Computed values

According to DFT-HSE06, orthorhombic ordered In0.5Al0.5P0.75As0.25 (No. 42) has a calculated band gap of 2.03 eV. According to rev-vdW-DF2, monoclinic Ga2BaO4 (No. 5) (remark: doubtful: it includes the strain energy of another functional's geometry) has a formation energy of -2.38 eV per atom. At the DFT-HSE06 level, trigonal AlCo2Si2 (No. 164) ((10-10)-plane biaxial strain: +1.5%) shows a lowest optical phonon at the zone centre (negative if imaginary) of 219.3 cm⁻¹. At the DFT-HSE06 level, rhombohedral MoBa3O6 (No. 148) shows a calculated band gap of 3.84 eV.